non-crystalline InGaZnO₄, O atom (bonded to 1 In and 3 Ga; to 3 Ga without the defect; 3.47 Å from the defect) at an O vacancy (charge +2; the missing O was bonded to 1 Ga and 2 Zn; nearest metals Zn at 2.6 Å, Zn at 2.8 Å, Zn at 2.9 Å, Ga at 2.9 Å and Ga at 3.5 Å) by r2SCAN (remark: not checked against measurements; a learned potential made the glass; without the cell's charged background, about 0.2 eV higher per unit of positive charge; with the core hole its sign may differ) -> initial-state chemical shift of the O 1s binding energy from its mean in the defect-free film 0.65 eV, initial-state oxygen 1s core-electron binding energy minus that of the same atom without the defect 0.20 eV